First-principles data

gaseous Ru(OH)F5; ωB97X-D3(BJ) (remark: spin-contaminated); dipole moment 4.08 D
gas-phase formation of SiHI₂SiCl₃ and H₂ from SiH₂I₂ and SiHCl₃ by silylation; ωB97M-V//ωB97X-D3(BJ); κ_Eckart (highest TS, 100 °C) 3.2; κ_Eckart (highest TS, 200 °C) 1.9; κ_Eckart (highest TS, 300 °C) 1.5; κ_Eckart (highest TS, 400 °C) 1.4
clean TiN(100) slab, etch step *NH2 + *NH → *N + NH3(g) (NH3 forming from NH2 and a neighbouring NH; once the site has reacted with 3 HCl), 1.16 nm^2 surface supercell; rev-vdW-DF2//r2SCAN+rVV10 (remark: not checked against measurements; its electronic state is in doubt; the initial surface may have a lower form; the reference surface relaxed to a lower form); reaction energy excluding product desorption -1.16 eV
the gas-phase dissociative electron attachment e⁻ + MgH(NiPr2) → MgH⁻ + NiPr2; B2GP-PLYP-D3(BJ)//ωB97X-D3(BJ) (remark: not checked against measurements); Eth (thermochemical, 0 K) 2.42 eV
H_i defect in amorphous In-Hf-Zn oxide, cation ratio In:Hf:Zn = 3:1:2, Fermi level at the conduction band edge, relative to ½H₂; HSE06 (relaxed in HSE06) (remark: a learned potential made the glass; not checked against measurements); inter-sample standard deviation of the defect formation energy at its most stable site, charge +1 0.20 eV; standard deviation of the per-sample minimum formation energy over sites for q = -1 (non-hydride configurations excluded at q = -1) 0.19 eV
gas-phase exchange SiH(N(CH₃)₂)3 + GeH₄ = SiH₂(N(CH₃)₂)2 + GeH₃N(CH₃)₂; transition-state theory with Eckart tunneling on r2SCAN-D4//ωB97X-D3(BJ) (remark: not checked against measurements); log₁₀ of the second-order rate constant (cm³ molecule⁻¹ s⁻¹) in the infinite-pressure limit at 100 °C -33.0; log₁₀ of the second-order rate constant (cm³ molecule⁻¹ s⁻¹) in the infinite-pressure limit at 200 °C -29.1; log₁₀ of the second-order rate constant (cm³ molecule⁻¹ s⁻¹) in the infinite-pressure limit at 300 °C -26.5; log₁₀ of the second-order rate constant (cm³ molecule⁻¹ s⁻¹) in the infinite-pressure limit at 400 °C -24.6
pristine Pd(111), surface Pd atom (bonded to 9 Pd, and to In of the adsorbate; level with the adsorbate-free surface's top heavy atom; one of 3 alike) beside reacted InMe3 (split into CH3In (on Pd) and 2 × CH3 (on Pd)), adsorption density 0.95 nm⁻²; PBEsol ΔSCF on r2SCAN+rVV10 geometries (remark: its lab check passed, but had no case like this; other products may be lower); EB(Pd 3d5/2) (EF = 0, calibrated to one experimental line) 335.21 eV; ΔEB(Pd 3d5/2) relative to the substrate line 0.12 eV
a free-standing (111) film of 6 cation layers cut from monoclinic (P21/c) Hf0.5Zr0.5O2, Hf and Zr in alternate planes, bare, doped with 2 N for O and 1 O vacancy per 49 Å² cell, dopants in the middle layers; r2SCAN+rVV10 (remark: not checked against measurements); mean count of cations coordinating N 4; avg. bond length (N) 2.155 Å; average Bader effective charge of N -1.71 e; shortest distance from O vacancy to N 2.23 Å; distance between the two closest N atoms 3.80 Å; mean change of the bond vectors well away from the dopants 0.04 Å